First-principles data

Se-site-doped 2H-MoSe2 (P63/mmc) with an atomic ratio S/(Se + S) of 2.08% (6.7×10²⁰ cm⁻³), bulk layered crystal, periodic array of neutral dopants, at the undoped r2SCAN+rVV10 lattice, no spin-orbit coupling
functional: TASK on r2SCAN+rVV10 geometries
remark: not checked against measurements
number of free carriers per dopant atom in the host bands: 0.00

anatase TiO2 (I41/amd) with Zr on 6.25% of the Ti sites (1.8×10²¹ cm⁻³), periodic array of neutral dopants, at the undoped r2SCAN lattice, no spin-orbit coupling
functional: TASK on r2SCAN geometries
remark: not checked against measurements
number of free carriers per dopant atom in the host bands: 0.00

Si3Ge (P-4m2) with Pb on 1.04% of the Si sites (3.8×10²⁰ cm⁻³), ordered alloy, periodic array of neutral dopants, site beside 2 Si and 2 Ge, at the undoped r2SCAN lattice, site symmetry mm2, no spin-orbit coupling
functional: HSE06 on r2SCAN geometries
remark: not checked against measurements; another form is close in energy, and other methods may prefer it
number of free carriers per dopant atom in the host bands: 0.00
calculated lowest unoccupied minus highest occupied band energy in the doped supercell over the k-point set: 0.858 eV

MgZnO2 in space group Pmc2₁ doped to 2.6×10²¹ cm⁻³ with Ge on the Zn sublattice (12.5% of sites), ordered alloy, periodic array of neutral dopants, at the undoped r2SCAN lattice, site symmetry m, no spin-orbit coupling
functional: HSE06 on r2SCAN geometries
remark: not checked against measurements; the host is distorted throughout the cell; another form is close in energy, and other methods may prefer it; one dopant per cell can't show mixed charge states
number of free carriers per dopant atom in the host bands: 0.00